According to PBEsol on rescaled r2SCAN geometries, cleavage along a (001) plane doped with Co at Mo sites in MoSi<sub>2</sub> (space group I4/mmm, tetragonal) (C11b structure, 2.44 Co per nm² or 1 per 4 primitive cells of the plane, neutral cell, cut between atomic planes 1.33 Å apart, with Si outermost on both sides) (remark: not checked against measurements) has a rigid ΔW<sub>sep</sub> per Co atom (doped minus pure crystal) of -1.17 eV, a peak cohesive stress in unrelaxed cleavage, approximated by the stress at r2SCAN's peak-stress opening of 33.3 GPa and a relative shift of the maximum traction from the pure-crystal value, estimated at the opening of maximum traction in r2SCAN of -7.0 %.
At the ωB97M-V/C-PCM//B3LYP-D4 level, hydrolysis of the Ge–O bond in the GeO<sub>2</sub> cluster model Ge(OGeH<sub>3</sub>)<sub>2</sub>(OH)-OGeH<sub>3</sub> by H2O in aqueous solution (3 further explicit waters, in pure water, associative path) (remark: this method missed its lab check) shows a complexation free energy at 25 °C (reactant complex minus separated reactants) of 17.1 kJ mol⁻¹, a ΔG‡(TS1) relative to separated reactants (Ge–O formation + 2 H transfers, 25 °C) of 60.4 kJ mol⁻¹, a Gibbs energy change from the separated reactants to the first intermediate (adduct) at 25 °C of 31.1 kJ mol⁻¹, a ΔG(IM2) relative to isolated reactants (adduct, T = 25 °C) of 30.7 kJ mol⁻¹, a Gibbs free energy change ΔG on going from the separated reactants to the second TS (Ge–O scission) at 25 °C of 29.4 kJ mol⁻¹ and a G(product complex) − G(separated reactants) at 25 °C of 31.5 kJ mol⁻¹.
According to HSE06, Au on Si's site next to Sb on Si's site in diamond cubic Si (space group Fd-3m) (charge +1, spin 1/2, about Cs symmetry, nucleus: Si with 4 Si at 2.35 to 2.37 Å, 7.81 Å from the atom with the most spin, mean of 2 alike) (remark: the ground state is unsure; the isotropic part lacks core polarization) has a ²⁹Si principal hyperfine coupling constant (smallest in magnitude) of -6.97 MHz, a ²⁹Si principal hyperfine coupling constant (intermediate in magnitude) of -7.36 MHz and a largest-magnitude principal component of A(²⁹Si) of -14.1 MHz.
According to r2SCAN+rVV10, the band of the Zn-O stretch of OH bonded to Zn (mixed with the Zn-O stretch of O bonded to Si and Zn; one mode per cell) at the reacting site before the step Zn-O-H* + HfCl4 → Zn-O-HfCl3* + HCl (earlier: ZnMe2 binds at O-H and loses Me as CH4, then H2O replaces the grafted group's Me with OH, releasing CH4) on hydroxylated α-cristobalite SiO<sub>2</sub>(101) (single silanols, 4.9 OH/nm²) (1.6 nm² cell) has an average length of the bonds undergoing the stretching vibration of 1.807 Å and a Cartesian force constant of the bonded pair projected onto the bond axis of 17.8 eV/Å².
At the PBEsol level, ZnTe (space group F-43m, cubic) (in tension along [110], other stresses relaxed) (remark: the same calculation in r2SCAN missed its lab check) shows an ideal tensile strength (first maximum of the true stress) of 7.61 GPa.
At the HSE06 level, B incorporated on the Al sublattice complexed with a N interstitial (B<sub>Al</sub>–N<sub>i</sub>) in wurtzite AlN (charge +1, spin 1, about Cs symmetry, nucleus: N with 1 N at 1.27 Å and 2 Al at 1.89 Å, part of the defect, 1.27 Å from the atom with the most spin) (remark: the ground state is unsure) shows a ¹⁴N A-tensor eigenvalue of smallest magnitude of 6.88 MHz, an intermediate-magnitude principal value of the ¹⁴N hyperfine tensor of -11.9 MHz, a ¹⁴N HFC tensor principal value of greatest magnitude of 32.8 MHz and a part of the ¹⁴N hyperfine constant a<sub>iso</sub> due to core-electron spin polarization of -20.4 MHz.
According to harmonic transition-state theory on RPBE//rev-vdW-DF2, the reaction Cu(Me-amd)* → Cu(CH3NC(CH3)NCH2)* + H* on Cu(111) (Me-amd: N,N'-dimethylacetamidinate) has a log10 of the probability of reaction per surface impingement from the gas at 300 °C of -1.4.
At the r2SCAN+rVV10 level, the reaction WF6 → WF5* + F* (dissociative adsorption) on clean a-InGaZnO<sub>4</sub> slab (1.16 nm² cell) (remark: not checked against measurements; a surface atom is also pulled from its site; one patch of a glass that a learned potential made) shows a ΔE from isolated reactants to the product in its lowest-energy configuration found of -2.74 eV.
At the r2SCAN+rVV10 level, the ligand transfer F* + Al(CH3)3 → CH3* + AlF(CH3)2, which hands CH3 to the added Al atom (originally bonded to 5 F; already with 1 CH3 in place of as many F) on α-AlF<sub>3</sub>(01-12) carrying one AlF<sub>3</sub> adspecies (1.92 nm² cell) shows a length of the newly formed C-Al bond in the product of 1.94 Å.
At the r2SCAN level, Br trapped at a vacancy of Si in TiSi2 (space group Cmcm) (the lowest of the inequivalent Si sites, Br next to 4 Ti and 8 Si, including the vacancy's formation, Br taken from HBr with release of H2, removed Si referred to the pure element) (remark: not checked against measurements) shows a heat of solution without zero-point correction of 3.61 eV and a solution energy E<sub>sol</sub> including zero-point energy of 3.61 eV.
At the r2SCAN level, the 72 In atoms in In<sub>2</sub>O<sub>3</sub> (amorphous) (defect-free, quenched sample 7) (remark: such values missed their lab check, which had only other elements; a learned potential made the glass) shows an avg. ¹¹⁵In QCC magnitude (C_Q, all sites) of 203 MHz, a ¹¹⁵In QCC C_Q (mean magnitude over the 6 atoms with an oxygen coordination number of 4) of 250 MHz, a ¹¹⁵In QCC C_Q (mean magnitude over the 32 atoms with an oxygen coordination number of 5) of 226 MHz and a ¹¹⁵In QCC C_Q (mean magnitude over the 34 atoms with an oxygen coordination number of 6) of 174 MHz.
At the PBEsol on HSE06 geometries level, Al incorporated on the Zr sublattice complexed with Cl incorporated on the O sublattice (Al<sub>Zr</sub>–Cl<sub>O</sub>) in monoclinic ZrO<sub>2</sub> (charge -1, spin 1/2, on the O site with 3 Zr at a mean 2.09 Å, about C1 symmetry, nucleus: Zr with 6 O at 2.11 to 2.29 Å and 1 Cl at 2.52 Å, with the most spin) (remark: not checked against measurements) shows an e²qQ/h (⁹¹Zr) of -19.6 MHz.
At the HSE06 level, C incorporated on the Si sublattice complexed with a Ge monovacancy (C<sub>Si</sub>–V<sub>Ge</sub>) in zincblende Si<sub>0.5</sub>Ge<sub>0.5</sub> (an ordered alloy, net spin 0 μB at charge 0 and 1 μB at charge -1) (remark: the same atoms are lower as another defect; the spin is unsure; may be a broken-symmetry spin state) shows a (0/1−) acceptor level above the valence band of 0.42 eV and a (0/1−) acceptor level below the conduction band of 0.67 eV.
At the ωB97M-V/SMD//B3LYP-D4 with 12 explicit outer waters plus a DLPNO-CCSD(T) correction found without them level, [TiO(OH)<sub>4</sub>]²⁻(aq) + C<sub>6</sub>H<sub>6</sub>O<sub>3</sub>(aq) ⇌ [TiO(C<sub>6</sub>H<sub>5</sub>O<sub>3</sub>)(OH)<sub>3</sub>]²⁻(aq) + H<sub>2</sub>O (ligand, in any protonation state: maltolate) (remark: not checked against measurements, and ωB97M-V/SMD's mean absolute error on binding constants is 2.5 log units) shows a log10 equilibrium constant (25 °C) of 7.6.
According to ωB97M-V/SMD//B3LYP-D4 with no outer waters, H<sub>4</sub>SiO<sub>4</sub> binding to [Zr(H<sub>3</sub>SiO<sub>4</sub>)(OH)(H<sub>2</sub>O)<sub>6</sub>]²⁺ in water (giving [Zr(H<sub>3</sub>SiO<sub>4</sub>)<sub>2</sub>(H<sub>2</sub>O)<sub>6</sub>]²⁺ + H<sub>2</sub>O) (ligand, in any protonation state: silicate) (remark: not checked against measurements, and ωB97M-V/SMD's mean absolute error on binding constants is 9.3 log units) has a log10 equilibrium constant (25 °C) of 3.2 and a standard Gibbs free energy of reaction at 25 °C of -18.2 kJ mol⁻¹.
According to LAK on r2SCAN geometries, chlorine-doped P6₃mc GaN with 1.39% substitution on the nitrogen sublattice (6.1×10²⁰ dopant atoms/cm³) (periodic array of neutral dopants, at the undoped r2SCAN lattice, no spin-orbit coupling) (remark: not checked against measurements) has a scattering potential of the dopant for conduction electrons (product of cell volume and r.m.s. matrix element, wave vector change 0.40 Å⁻¹, 0.65 eV from the band edge) of 160 eV Å³.
At the rev-vdW-DF2 level, the band of the bend of CH bonded to two C and Ru (mixed with the bend of OH bonded to two Al; the 5th highest in wavenumber of 5 such; 6 modes per cell) at the reacting site after the step O-H* + RuCp2 → O-Ru(C5H5)* + CpH on hydroxylated α-Al2O3(0001), with 15.3 bridging OH per nm² (1.4 nm² cell) (remark: such values missed their lab check in r2SCAN+rVV10; the product may have lower forms) shows a harmonic band position averaged over modes with intensities as weights of 796 cm^-1.
According to r2SCAN, an O atom (bonded to 3 Ga; 3.15 Å from the defect) at an O vacancy (charge 0; the missing O was bonded to 1 Ga and 3 Zn; nearest metals Ga at 1.6 Å, Zn at 1.6 Å, Zn at 2.1 Å, Zn at 2.4 Å and Ga at 3.4 Å) in amorphous InGaZnO_x (In/Ga/Zn molar ratio 1/3/6) (remark: such values missed their lab check; a learned potential made the glass) has a C_Q (e²qQ/h) of ¹⁷O of 4.44 MHz and a η<sub>Q</sub> of 0.56.
At the HSE06 on r2SCAN geometries level, an O atom (bonded to 2 In and 2 Ga; 2.75 Å from the defect) at an O vacancy holding two H (charge +2; as one H on metal and a hydroxyl; the missing O was bonded to 2 In and 1 Ga; nearest metals Ga at 1.8 Å, In at 2.3 Å, In at 2.9 Å, In at 3.7 Å and Ga at 3.7 Å) in amorphous In-Ga oxide (In:Ga = 1:1) (remark: such values missed their lab check; a learned potential made the glass) shows a C_Q (e²qQ/h) of ¹⁷O of -3.09 MHz.
According to rev-vdW-DF2, TiF4 adsorbed on Al-terminated γ-TiAl(110) precovered with 8.8 CH3 per nm² (1.37 nm² cell) (remark: this method missed its lab check on clean surfaces; the surface itself rearranges; the layer rearranges into a higher form than its reference, and a lower one may exist; the layer has a lower arrangement that the search missed; the search may have missed a lower arrangement of the layer; may include a further rebuilding of the surface; the layer is metastable) has an energy of adsorption (negative = exothermic) of -1.87 eV and a change in adsorption energy relative to the clean surface (positive = weaker binding) of 0.63 eV.
According to ωB97X-D3(BJ), the gas-phase ligand exchange Sn(N(CH<sub>3</sub>)<sub>2</sub>)4 + BH<sub>3</sub> → SnH(N(CH<sub>3</sub>)<sub>2</sub>)3 + BH<sub>2</sub>N(CH<sub>3</sub>)<sub>2</sub> has a length of the newly formed Sn–H bond in the first product of 1.71 Å, a Mayer bond order of the first product's new tin–hydrogen bond of 0.94, a q_Sn (Hirshfeld, product 1) of 0.60 e, a distance between the newly bonded B and N atoms in the second product of 1.39 Å, a B-N Mayer BO (bond formed, product 2) of 1.45 and a Hirshfeld (stockholder) charge on the second product's B atom of 0.10 e.
According to r2SCAN, an O atom (bonded to 1 In and 3 Zn; 3.34 Å from the defect) at an O vacancy (charge 0; the missing O was bonded to 2 In, 1 Ga and 1 Zn; nearest metals In at 1.7 Å, Zn at 1.9 Å, Ga at 2.1 Å, In at 2.7 Å and Zn at 3.7 Å) in amorphous In-Ga-Zn oxide (In:Ga:Zn = 2:1:3) (remark: not checked against measurements; a learned potential made the glass; with the core hole its sign may differ) has an O 1s binding energy shift without final-state effects, relative to the O average in the defect-free film of -0.17 eV and an initial-state chemical shift of the O 1s XPS binding energy from the same atom's defect-free value of -0.33 eV.
At the PBEsol ΔSCF on r2SCAN+rVV10 geometries level, an F atom (bonded to Zn of the surface) of intact adsorbed ClF3 on hydroxylated wurtzite ZnO(0001), with 5.6 bridging OH per nm² (coverage 0.92 per nm²) (remark: not checked against measurements; the slab has an unscreened polarization field; partly dissociated, with a bond stretched by over 18%; at best metastable, as a reacted form is lower; a bond of the surface opens) shows a F 1s core-level shift relative to F bonded to Cl in gas-phase ClF<sub>3</sub> (heavy-atom neighbor at 1.71 Å) of -5.45 eV.
According to PBEsol on r2SCAN geometries, yttrium interstitial in amorphous W<sub>36</sub>Si<sub>14</sub>N<sub>50</sub> (relaxed from the largest voids, mean over sites) (remark: not checked against measurements; a learned potential made the glass; an estimate, as the glass settled further at some sites) has a solution energy with bulk yttrium as the reference state of -3.02 eV.
At the rev-vdW-DF2//r2SCAN+rVV10 level, the reaction O-H* + Ge2H6 → O-GeH3* + GeH4 (first ligand exchange; GeH3 = germyl) on hydroxylated m-HfO<sub>2</sub>(-111) with 2.3 terminal and 2.3 bridging OH per nm² (1.31 nm² cell) (remark: r2SCAN+rVV10 missed its lab check on barriers) shows a forward barrier from the adsorbed state of 1.15 eV, a transition-state energy relative to the separated reactants of 0.54 eV, a backward activation energy from the adsorbed product complex of 0.90 eV and a largest energy rise from any state to any later state along the reaction coordinate, including product desorption of 1.15 eV.
According to r2SCAN+rVV10, the reaction AlMe3 → AlMe2* + Me* (dissociative adsorption) on W(110) with a half-monolayer (2×1) array of O adatoms in 3-fold hollow positions (1.13 nm² cell) has a zero-point energy correction to the reaction energy from the separated reactants to the product of 0.08 eV.
At the r2SCAN level, an O atom (bonded to 1 In and 3 Ga; 2.75 Å from the defect) at an O vacancy holding two H (charge +2; as one H on metal and a hydroxyl; the missing O was bonded to 1 In and 2 Ga; nearest metals Ga at 1.9 Å, In at 2.2 Å, Ga at 2.5 Å, Ga at 2.8 Å and Ga at 3.6 Å) in amorphous ternary oxide containing indium and gallium in a mole ratio of 1 to 2 (remark: such values missed their lab check; a learned potential made the glass) shows a C_Q (e²qQ/h) of ¹⁷O of 2.07 MHz and a η<sub>Q</sub> of 0.37.
According to RPBE//rev-vdW-DF2, the reaction Al(Me-amd)(C2H5)2* → Al(Me-amd)(C2H5)* + C2H5* on Al/Cu-terminated θ-CuAl2(101) (Me-amd: N,N'-dimethylacetamidinate) (remark: the reactant is unbound in this method, so this means little) has a transition-state energy relative to the adsorbed reactant of 0.29 eV.
According to DD-RSH-CAM, Re incorporated on the Ga sublattice (Re<sub>Ga</sub>) in 3C-GaP has a Re–P nearest-neighbour bond length for charge +1 of 2.29 Å, a Δr(Re) from the lattice site, q = +1 of 0.05 Å, a Re–P nearest-neighbour bond length for charge 0 of 2.28 Å, a Δr(Re) from the lattice site, q = 0 of 0.03 Å, a Re–P nearest-neighbour bond length for charge -1 of 2.27 Å and a Δr(Re) from the lattice site, q = -1 of 0.09 Å.
According to PBEsol on rescaled r2SCAN geometries, a freestanding 1.16-nm-thick (0001)-oriented thin film of Ti (space group P6<sub>3</sub>/mmc, hexagonal) (5 atomic layers, 300 K, current along [1-100]) (remark: not checked against measurements; functionals differ widely on its moments) has a ballistic conductance per unit width of 13.8 G₀/nm, a ballistic conductance per unit area of 0.932 ×10¹⁵ S/m², a ballistic conductance per unit area relative to bulk of 1.48 and a CRTA conductivity divided by the bulk value at identical τ of 1.33.
According to rev-vdW-DF2, the band of the Mo-C stretch of C bonded to three Mo and O (one mode per cell) at the reacting site after the step W(CO)6 → W(CO)5* + CO* on pristine Mo(110) (1.1 nm² cell) (remark: not checked against measurements; the product may have lower forms) has an IR intensity per cell with the field normal to the surface of 0.2 km/mol.
According to HSE06, Ti on Si's site next to a vacancy of C in 4H-SiC (space group P63mc) (in its lowest form at each charge) (remark: not checked against measurements) has a relaxation volume of the defect with charge +2, electron chemical potential at the VBM of 1.4 Å3, a relaxation volume ΔV<sub>rel</sub> of the +2 charge state, Fermi energy at the conduction band edge of 2.2 Å3, a strain derivative of the defect formation energy, dE_f/dε, for biaxial tension in the (001) plane, q = +2, E<sub>F</sub> at the VBM of -156 meV/%, a strain derivative of the defect formation energy for uniaxial stress along [100] (tensile strain positive), charge state +2, E<sub>F</sub> at the VBM, minimum over defect orientations of -81 meV/% and a maximum strain derivative of the defect formation energy over orientations, uniaxial tension along [100], charge state +2, Fermi level at the VBM of -23 meV/%.